First-principles data

formula, case, method, remark, transition-state energy above the adsorbed reactants [eV]
(101) surface of α-cristobalite SiO2 with 4.9 Q³ silanols per nm², "reaction O-SiH2(NEt2)* + NH2 → O-SiH2(NEtCHMe)* + NH3 (hydrogen abstraction by a radical; following O-H* + SiH2(NEt2)2 → O-SiH2(NEt2)* + HNEt2; the grafted Si is bonded to one O of the surface), lateral cell size 1.63 nm²", HSE06-D3(BJ)//r2SCAN+rVV10, not checked against measurements; depends by tenths of an eV on whether the radical is hydrogen-bonded; depends on whether the radical takes a hydrogen bond, 0.41